DFT results

formula	space group	case	functional	remark	result
V$_{2}$PdCu	P4/mmm	-	DFT (PBEsol)	-	N(E) within ~0.4 eV of E$_{F}$ 1.012 states/eV per atom
AlB2-type yttrium diboride	P6/mmm	point defect O$_{B}$, substituted fraction x = 1/16	SCAN	-	N(E) within ~0.4 eV of E$_{F}$ 0.259 states/eV per atom
tantalum disulfide	R$\bar{3}$m	point defect Pb$_{Ta}$, substituted fraction x = 1/8	DFT-LDA	-	N(E) within ~0.4 eV of E$_{F}$ 0.448 states/eV per atom
RuIr3	P63/mmc	Cr substituting for Ru, 1 in 6	HSE06 hybrid DFT	-	N(E) within ~0.4 eV of E$_{F}$ 0.849 states/eV per atom
Be$_{12}$Pd	I4/mmm	point defect H$_{i}^{0}$, 52-site supercell	mTASK	-	N(E) within ~0.4 eV of E$_{F}$ 0.127 states/eV per atom
Sc4IrAl3	Pmmm	neutral Sc-on-Al antisite (next to 6 Al and 8 Sc), 32-atom cell	r2SCAN+SOC	-	N(E) within ~0.4 eV of E$_{F}$ 0.535 states/eV per atom
Cu3Au-type PtCu$_{3}$	-	point defect Bi$_{Pt}$, substituted fraction x = 1/8	HSE12s	-	N(E) within ~0.4 eV of E$_{F}$ 0.199 states/eV per atom
HfTi$_{3}$C$_{2}$As$_{2}$	P3m1	point defect W$_{Ti}$ (site 1 of 3), substituted fraction x = 1/12	BLYP	-	N(E) within ~0.4 eV of E$_{F}$ 0.520 states/eV per atom
W$_{4}$Mo	I4/m	point defect V$_{W}^{0}$, 25-site supercell	DFT-LDA	-	N(E) within ~0.4 eV of E$_{F}$ 0.542 states/eV per atom
W$_{2}$ReO$_{9}$	Cmmm	point defect Ta$_{W}$, substituted fraction x = 1/4	DFT (PBEsol)	-	N(E) within ~0.4 eV of E$_{F}$ 0.078 states/eV per atom
W$_{2}$TiSi$_{2}$C$_{5}$	R3m	point defect Ge$_{C}$ (site 3 of 5), substituted fraction x = 1/20	HSE06 hybrid DFT	-	N(E) within ~0.4 eV of E$_{F}$ 0.284 states/eV per atom
Sr$_{2}$AgAu$_{5}$Ga$_{8}$	I4mm	-	r2SCAN meta-GGA	-	N(E) within ~0.4 eV of E$_{F}$ 0.342 states/eV per atom
MgRhCo$_{2}$C	Pmmm	point defect Al$_{Mg}$, substituted fraction x = 1/6	r2SCAN meta-GGA	-	N(E) within ~0.4 eV of E$_{F}$ 0.508 states/eV per atom; spin polarization P close to the Fermi level -8.17 %; M$_{tot}$ per cell 13.16 μB; maximum local spin moment 1.355 μB
CoPtPdNi	I$\bar{4}$m2	point defect V$_{Co}^{0}$, 32-site supercell	v2-sregTM	-	N(E) within ~0.4 eV of E$_{F}$ 1.074 states/eV per atom; spin polarization P close to the Fermi level -52.97 %; M$_{tot}$ per cell 24.77 μB; maximum local spin moment 1.990 μB
Zr$_{3}$TiN$_{4}$	I4/mmm	point defect O$_{N}$ (next to 1 Ti and 5 Zr), substituted fraction x = 1/16	HSE06 hybrid DFT	-	N(E) within ~0.4 eV of E$_{F}$ 0.325 states/eV per atom
LiY	Cmmm	-	r2SCAN meta-GGA	-	N(E) within ~0.4 eV of E$_{F}$ 1.126 states/eV per atom
BaZnGa	P$\bar{6}$m2	point defect Ga$_{i}^{0}$, 24-site supercell	WC	-	N(E) within ~0.4 eV of E$_{F}$ 0.702 states/eV per atom
Fe$_{5}$Co	P4/mmm	point defect V$_{Fe}^{0}$ (site 1 of 3), 24-site supercell	r2SCAN meta-GGA	-	N(E) within ~0.4 eV of E$_{F}$ 0.485 states/eV per atom; spin polarization P close to the Fermi level -36.24 %; M$_{tot}$ per cell 57.3 μB; maximum local spin moment 2.910 μB
Ca$_{2}$NiAgC	P4/mmm	-	DFT-LDA	-	N(E) within ~0.4 eV of E$_{F}$ 0.401 states/eV per atom
TaPt$_{2}$Se$_{4}$STe	Cm	-	HSE06+D3(BJ)	-	N(E) within ~0.4 eV of E$_{F}$ 0.203 states/eV per atom
PtIn5	I4/mcm	neutral In vacancy (9-fold site), 24-atom cell	r2SCAN meta-GGA	doubtful	N(E) within ~0.4 eV of E$_{F}$ 0.323 states/eV per atom
MoPt9Cu2	P4/mmm	neutral Pt vacancy (site 3 of 4), 48-atom cell	DFT (PBEsol)	-	N(E) within ~0.4 eV of E$_{F}$ 0.968 states/eV per atom
Ta$_{3}$Ir$_{2}$PdGaAlIn	Pm	-	MN15-L	-	N(E) within ~0.4 eV of E$_{F}$ 0.465 states/eV per atom
Pd$_{2}$Au$_{5}$Ag	Pbam	point defect V$_{Pd}^{0}$, 32-site supercell	r2SCAN meta-GGA	-	N(E) within ~0.4 eV of E$_{F}$ 0.301 states/eV per atom